Simulation summary

DFT (r2SCAN) run on Ga₂O₃ in the amorphous state, Ga atom (bonded to 5 O; 3.85 Å from the defect) at an O vacancy (charge 0; the missing O was bonded to 3 Ga; nearest metals Ga at 1.7 Å, Ga at 1.9 Å, Ga at 3.1 Å, Ga at 3.2 Å and Ga at 3.7 Å) (remark: not checked against measurements; a learned potential made the glass; includes a lasting rearrangement of the glass; with the core hole its sign may differ) finished: initial-state ΔBE(Ga 1s) vs. the Ga mean in the defect-free film = -0.04 eV, initial-state Ga 1s core-level shift (CLS) from the same atom's binding energy in the pristine structure = -0.11 eV
r²SCAN ΔSCF on r²SCAN+rVV10 geometries run on bare Ru(0001), surface Ru atom (bonded to 9 Ru, and to Hf of the adsorbate; level with the adsorbate-free surface's top heavy atom) beside intact adsorbed HfCl4, coverage 0.99 per nm² (remark: its lab check passed, but had no case like this) finished: Ru 3d5/2 BE (vs. EF, one-point calibration to experiment) = 279.53 eV, Ru 3d5/2 binding energy shift relative to the substrate peak = -0.46 eV, Ru 3d5/2 XPS shift due to initial-state effects, measured from the substrate's own peak = -0.53 eV, final-state term of ΔEB(Ru 3d5/2) relative to the substrate peak = 0.07 eV
PBE0-D3(BJ) on r²SCAN+rVV10 geometries run on amorphous hydrogenated silicon carbonitride (a-SiCN:H) containing 21 at.% hydrogen (Si₄₆N₃₂C₂₆H₂₈ model), reaction Si-C + NH3 → Si-NH2 + H-C of one molecule with one Si-C bond, at one 1.9 Å bond picked as typical, with the attacked Si bonded to 2 N and 2 C, and the leaving C to 2 H and 2 Si at angles of 107°, 110° and 112° to the bond (remark: the glass is a bond-switching model; this glass's gap and easiest reactions may be those of defects; the highest of 2 saddles; a higher saddle may lie on the way) finished: calculated HOMO–LUMO gap of the transition-state cell at Γ = 2.78 eV
r²SCAN+rVV10//rev-vdW-DF2 run on the reaction CpH* → (Cp)* + H* on Hf/N-terminated HfN(100) (remark: not checked against measurements; the program warned about an electronic state) finished: reaction energy with each species adsorbed separately = -0.62 eV
transition-state theory on r²SCAN+rVV10 run on amorphous SiO₂ film surface with an areal OH density of 4.1/nm², reaction [C4H10O3P]* + Mo(cht)(CO)3 → [C4H10O3P]Mo(cht)(CO)2* + CO (Mo(cht)(CO)3 = tricarbonyl(cycloheptatriene)molybdenum) at a full inhibitor layer of butylphosphonic acid (bound by BuPO3H2 + OH* → PC4H10O3* + H2O; 3.4 per nm²), less one molecule per cell,, 1.45 nm² cell, gas at 10 Pa (remark: not checked against measurements; an unconfirmed saddle; one patch of a glass that a learned potential made; the separated products may be too high; the slab has a lower form; with estimated vibrations) finished: log10(net TOF / s⁻¹) at 150 °C, without competing reactions = -9.1, log10(net TOF / s⁻¹) at 250 °C, without competing reactions = -7.5, log10(net TOF / s⁻¹) at 350 °C, without competing reactions = -6.4
LAK on r²SCAN geometries run on a-In–Ga–Zn–O with cation ratio In:Ga:Zn = 4:2:3, Zn atom (neighbours O at 1.88, 1.99, 2.02 and 2.13 Å; nearest metal Zn at 2.79 Å; 4.58 Å from the defect) at an O vacancy (charge +1; the missing O was bonded to 2 In and 1 Zn; nearest metals In at 2.0 Å, Zn at 2.1 Å, In at 2.2 Å, Ga at 3.5 Å and In at 3.5 Å) (remark: not checked against measurements; a learned potential made the glass; it may ionize in a larger cell; the isotropic part lacks core polarization; this form is never the stable one in HSE06) finished: zinc-67 isotropic hyperfine constant = 25.4 MHz, ⁶⁷Zn hyperfine coupling Axx (smallest-magnitude principal value) = 24.4 MHz, principal value of A(⁶⁷Zn) with the second-largest magnitude = 24.6 MHz, ⁶⁷Zn hyperfine principal value (largest in magnitude) = 27.4 MHz
DFT (r2SCAN) run on non-crystalline Ga-Zn oxide of metal composition Ga:Zn = 5:1, O atom (neighbours Ga at 1.86 Å (which has 3 O), Ga at 1.88 Å (4 O), Zn at 1.97 Å (4 O); 2.98 Å from the defect) at an O vacancy (charge +1; the missing O was bonded to 2 Ga and 1 Zn; nearest metals Ga at 1.5 Å, Zn at 2.3 Å, Ga at 2.4 Å, Ga at 3.0 Å and Zn at 3.5 Å) (remark: a learned potential made the glass; this form is never the stable one in HSE06) finished: local s spin magnetization inside the PAW sphere = 0.006 electrons, p-electron spin moment of the atom within its PAW sphere = 0.039 electrons
HSE06 ΔSCF on r²SCAN geometries run on underdense amorphous InGaZnO₄ of density 5.24 g/cm³, Ga atom (neighbours O at 1.81, 1.82, 1.90 and 1.90 Å; nearest metal Ga at 2.98 Å), defect-free, quenched sample 5 (remark: not checked against measurements; a learned potential made the glass) finished: EB(Ga 2p) − ⟨EB(Ga 2p, defect-free film)⟩ = 0.02 eV